Task: estimate the PBEsol ΔSCF on r2SCAN+rVV10 geometries result for a surface Ta atom (bonded to 10 Ta, and to Cl and Ta of the adsorbate; 0.1 Å above the adsorbate-free surface's top heavy atom; one of 2 alike) beside reacted TaCl5 (split into Cl3Ta (on Ta) and 2 × Cl (on Ta)) on clean Ta(110) surface (coverage = 0.81/nm2) (remark: its lab check passed, but had no case like this; other products may be lower).
Answer: core-level Ta 4f7/2 binding energy (from the Fermi level, calibrated to one measured line) 22.03 eV and core-level Ta 4f7/2 binding-energy shift (relative to the substrate's own line) 0.46 eV

Q: What does PBEsol ΔSCF on r2SCAN+rVV10 geometries give for a surface Ta atom (bonded to 5 N, and to N of the adsorbate; 0.6 Å below the adsorbate-free surface's top heavy atom; one of 2 alike) beside intact adsorbed SiH2(NEt2)2 on bare cubic TaN(100), distorted (coverage 0.65 per nm²) (remark: its lab check passed, but had no case like this; the thin slab distorts; the surface is metastable, as it has a lower form; the slab is probably too thin, so it may be 0.4 eV off; its calibration, in a metal, may not carry over)?
A: The core-level Ta 4f7/2 binding energy (from the Fermi level, calibrated to one measured line) is 23.67 eV.